Calculated properties

When Sb impurity at the Sigma 3 (112) symmetric tilt boundary about [1-10] in bcc Mo (Γ = 1/0.73 atoms/nm²) is calculated with DFT-r2SCAN (remark: not checked against measurements), the surface binding energy of the solute relative to a substitutional site in bulk Mo, negative for binding, at the most stable site on either fracture surface is -3.25 eV. When an O atom (neighbours Zn at 1.91 Å (which has 4 O), Zn at 1.98 Å (5 O), Zn at 2.05 Å (5 O), In at 2.21 Å (6 O); 3.62 Å from the defect) at an O vacancy holding two H (charge 0; as two H on metals; the missing O was bonded to 2 In and 2 Zn; nearest metals Zn at 1.9 Å, In at 2.2 Å, In at 2.5 Å, Zn at 2.7 Å and Zn at 3.6 Å) in indium zinc oxide (amorphous, 1 In per 5 Zn) is calculated with LAK ΔSCF on r²SCAN geometries (remark: not checked against measurements; a learned potential made the glass), the O 1s core-level binding energy shift relative to the O average in the defect-free film is -0.43 eV. We ran r²SCAN molecular dynamics on the recoil ejection of HfCl2 from the surface of reconstructed bare m-HfO2 (001), with O swapped for 2 Cl at 2.8 nm⁻² (HfCl2 kicked as a unit along the outward surface normal, shared ligands included, bound by 3 Hf-O and 2 Cl-Hf bonds, Hf 2.27 Å below the topmost atom, 1.06 nm² supercell, T = 0 K) (remark: not checked against measurements) and found that its outward E_kin of HfCl2O after escape (estimate for 12.73 eV recoil) is 1.62 eV and its outward E_kin of HfCl2O after escape (estimate for 21.21 eV recoil) is 9.91 eV. We ran PBEsol on HSE06 geometries on a Ga vacancy with added 3 H (charge +3; spin moment 1 μB; 2.4 Å into the amorphous InGa3Zn2O8 from the interface; nearest its centre are In at 1.2 Å, O at 1.4 Å and H at 2.0 Å) in a stack of amorphous HfO2 on an amorphous InGa3Zn2O8 substrate (remark: atoms' shifts narrowly missed their lab check; one small model of the interface; includes a wider rearrangement of the stack; an unsure alignment; atoms move off their sites) and found that its initial-state contribution to the defect-induced O 1s binding-energy shift of an atom 3.0 Å from the defect's center is 1.89 eV, its initial-state contribution to the defect-induced Hf 4f binding-energy shift of an atom 3.1 Å from the defect's center is 0.42 eV, its initial-state contribution to the defect-induced O 1s binding-energy shift of an atom 3.4 Å from the defect's center is 0.57 eV, its initial-state contribution to the defect-induced In 3d binding-energy shift of an atom 3.4 Å from the defect's center is 0.90 eV, its initial-state contribution to the defect-induced Zn 2p binding-energy shift of an atom 3.5 Å from the defect's center is 0.08 eV and its initial-state contribution to the defect-induced In 3d binding-energy shift of an atom 3.5 Å from the defect's center is 0.30 eV. When CoCl2(ads) → CoCl(ads) + Cl(ads) on CoSi2(111) (Si termination, Si precoverage 16.1 nm⁻²) (A = 1.12 nm²) is calculated with RPBE//rev-vdW-DF2 (remark: this method puts whole depositions too far uphill; it may split as it lands), the ΔrE for separately adsorbed species is -0.25 eV. When an O vacancy with added 2 H near the interface of amorphous HfO2 on amorphous SiO2 (1.5 Å into the amorphous SiO2 from interface 1) is calculated with DFT-HSE06 (remark: one site in one model; not checked against measurements), the total detachment energy of 2 H to free atoms at unchanged charge state +2 is 5.12 eV, the total detachment energy of 2 H to free atoms at unchanged charge state +1 is 4.75 eV and the E_bind(2 H) referenced to free atoms, positive for binding, at EF = midgap of a-HfO2 is 5.12 eV. When SiF3CH3(a) → CH3(a) + SiF3(a) on the platinum (111) surface is calculated with optB88-vdW//rev-vdW-DF2 (remark: the same calculation in rev-vdW-DF2 missed its lab check), the forward activation barrier from the adsorbed reactant is 1.30 eV and the transition-state energy relative to the gas-phase reactant is 0.89 eV. We ran ωB97M-V/SMD//B3LYP-D4 on the attack of HCl(aq) that breaks the Si–N bond of Si(NHSiH3)2F-NHSiH3 (a cluster representing silicon nitride) (1 M pre-complexed etchant, +3 explicit H2O, associative route) (remark: this method missed its lab check; ωB97M-V's Si-N barriers are far below those from measured etch rates) and found that its in vacuo electronic energy contribution to the free energy of activation at 25 °C is -70.8 kJ mol⁻¹, its continuum solvation contribution to ΔG‡ at 25 °C is 67.3 kJ mol⁻¹, its zero-point vibrational energy (ZPVE) contribution to the Gibbs energy of activation at 25 °C is 5.3 kJ mol⁻¹, its thermal enthalpy contribution to the Gibbs free energy of activation at 25 °C is 6.1 kJ mol⁻¹ and its −TΔS‡ at 25 °C is 40.4 kJ mol⁻¹. We ran RPBE//rev-vdW-DF2 on the reaction SiH2Cl2* → SiH2Cl* + Cl* on Si-terminated NbSi2(10-12) precovered with 9.1 Cl per nm² (1.53 nm² cell) (remark: the layer has a lower arrangement that the search missed; the surface itself rearranges; counts from the reactant's rearranged layer; the top may be too high, as its layer is in a higher form than the reactant's; the search may have missed a lower arrangement of the layer; may include a further rebuilding of the surface; any barrier to entering the layer is left out; only an estimate, as no saddle converged) and found that its transition-state energy relative to the gas-phase reactant is 3.15 eV. When an O atom (of a hydroxyl; neighbours Zn at 1.96 Å (which has 5 O), Zn at 2.02 Å (4 O), Zn at 2.03 Å (4 O); H at 0.968 Å; 0.97 Å from the defect) at interstitial H (charge +1; as a hydroxyl; nearest metals Zn at 2.5 Å, Zn at 2.6 Å, Zn at 2.6 Å, Zn at 2.7 Å and Zn at 2.9 Å) in indium zinc oxide (amorphous, 1 In per 2 Zn) is calculated with DFT-r2SCAN (remark: such values missed their lab check; a learned potential made the glass), the ¹⁷O QCC (C_Q) is -7.16 MHz and the asymmetry ηQ of the quadrupole coupling tensor is 0.22. We ran RPBE on r²SCAN geometries on one impact of a neutral 25 eV Ar atom on amorphous SiO2 with 4.1 Si-CH3 per nm² (perpendicular incidence, aimed 0.1 Å off the highest Si atom, path 1.28 Å from H (1.7 Å above the top) and 1.40 Å from C (0.8 Å above the top), substrate at 0 K) (remark: not checked against measurements; one trajectory, not a mean; a learned potential made the glass; too near zero to tell its sign) and found that its reaction energy for initial slab + free projectile → relaxed slab + outgoing species at rest is -0.11 eV. When a Zn atom (bonded to 4 O; 2.62 Å from the defect) at interstitial H (charge -1; as a hydroxyl; nearest metals Ga at 2.5 Å, Zn at 2.6 Å, Ga at 2.7 Å, Zn at 2.8 Å and Ga at 3.0 Å) in gallium zinc oxide (amorphous, 5 Ga per 1 Zn) is calculated with DFT-r2SCAN (remark: not checked against measurements; a learned potential made the glass; metals trap two of the electrons; without the cell's charged background, about 0.2 eV higher per unit of positive charge; with the core hole its sign may differ), the initial-state ΔBE(Zn 1s) vs. the Zn mean in the defect-free film is 0.28 eV and the initial-state ΔBE(Zn 1s) vs. the same atom without the defect is 0.20 eV.